compound  space group  case  functional  remark  electronic density of states near the Fermi level (within about 0.4 eV) [states/eV per atom]
Ta4CuGa  I422  Co substituting for Cu, 1 in 4  HSE12  -  0.460
Al2Ni3PdZr2  P3m1  substitutional gallium impurity at the aluminum site (Ga_Al) (next to 3 Ni and 3 Pd), 1 out of 8  r²SCAN  -  0.572
Bi2Y6Sb3Te  P-1  -  r2SCAN+SOC  -  0.225
CsCl-type RuV  -  substitutional lutetium impurity at the vanadium site (Lu_V), 1 out of 16  HSE12s  doubtful  0.809